Simulation summary

At the rVV10 level, O6SiSn2Zr in R3 shows an elastic constant C13 of 16.20 GPa, an elastic constant C33 of 27.54 GPa, an elastic constant C44 of 13.01 GPa and a VRH Poisson's ratio of 0.254. According to HSE, Al2GdZn2 in I4/mmm has an elastic constant C13 of 62.32 GPa, an elastic constant C33 of 124.4 GPa, an elastic constant C44 of 62.45 GPa, a maximum spin magnetic moment on a single atom of 7.159 μ_B, a VRH Poisson's ratio of 0.233 and a polycrystalline P-wave velocity of 5.021 km s⁻¹. At the HSE level, Ag2Se2Sr in P-3m1 shows an elastic constant C13 of 33.05 GPa, an elastic constant C33 of 79.89 GPa, an elastic constant C44 of 17.58 GPa, a VRH Poisson's ratio of 0.314, a polycrystalline P-wave velocity of 3.566 km s⁻¹ and an aggregate shear-wave velocity VS of 1.856 km s⁻¹. According to GGA-PBEsol, AsBa3Na3Sb2 in P-62m has an elastic constant C13 of 19.28 GPa, an elastic constant C33 of 59.01 GPa, an elastic constant C44 of 24.28 GPa, a VRH Poisson's ratio of 0.229, a polycrystalline P-wave velocity of 3.539 km s⁻¹ and an aggregate shear-wave velocity VS of 2.098 km s⁻¹. At the HSE level, InSc2Zr in P4/mmm shows an elastic constant C13 of 65.96 GPa, an elastic constant C33 of 89.02 GPa, an elastic constant C44 of 84.37 GPa, a VRH Poisson's ratio of 0.246, a polycrystalline P-wave velocity of 5.109 km s⁻¹ and an aggregate shear-wave velocity VS of 2.964 km s⁻¹. According to r²SCAN, Al2Ga2InSb5 in I-4m2 has an elastic constant C13 of 38.33 GPa, an elastic constant C33 of 81.21 GPa, an elastic constant C44 of 38.19 GPa, a VRH Poisson's ratio of 0.257, a hardness (Vickers, empirical estimate) of 4.613 GPa and a polycrystalline P-wave velocity of 4.310 km s⁻¹. At the GGA-PBEsol level, stannite CdCu2GeS4 shows an elastic constant C13 of 66.89 GPa, an elastic constant C33 of 98.56 GPa, an elastic constant C44 of 39.64 GPa, a VRH Poisson's ratio of 0.337, a polycrystalline P-wave velocity of 5.023 km s⁻¹ and an aggregate shear-wave velocity VS of 2.488 km s⁻¹. According to GGA-PBEsol, tetragonal GeP has an elastic constant C13 of 20.85 GPa, an elastic constant C33 of 157.8 GPa, an elastic constant C44 of 35.71 GPa, a VRH Poisson's ratio of 0.221, a polycrystalline P-wave velocity of 5.874 km s⁻¹ and an aggregate shear-wave velocity VS of 3.518 km s⁻¹.